Simulation summary

| formula | space group | system | functional | remark | volume change per Al atom relative to the pure host [Å³] |
|---|---|---|---|---|---|
| Si | Fd-3m | ordered alloy with Al on 1 of 16 Si sites, neutral Si15Al cell of symmetry F-43m | DFT-r2SCAN | good to about 1 Å³ | 5.6 |